Task: estimate the DFT-PBEsol result for Ga2PSb in I-42d.
Answer: formation enthalpy -0.24 eV per atom

Task: estimate the DFT-r2SCAN result for AlRh2Si in P4/mmm.
Answer: formation enthalpy -0.88 eV per atom